First-principles data

Ba2AgTaO5 (P4/mmm) by HSE06 => calculated E_gap 2.16 eV